Computed values

formula	space group	method	result
triclinic K₂MoCl₄F₂	P1̄	r²SCAN+U	computed minimum vertical gap between the valence and conduction bands 1.70 eV
monoclinic C₆H₁₆Ag₂Br₄N₂	P2₁/c	HSE06	computed minimum vertical gap between the valence and conduction bands 4.07 eV; computed band-gap energy (incl. SOC) 4.04 eV
triclinic CsMoH₂Br₈	P1̄	HSE06	computed minimum vertical gap between the valence and conduction bands 1.19 eV
monoclinic Rb₃Tl₂InI₆	C2/m	r²SCAN+rVV10	computed minimum vertical gap between the valence and conduction bands 2.88 eV; computed band-gap energy (incl. SOC) 2.65 eV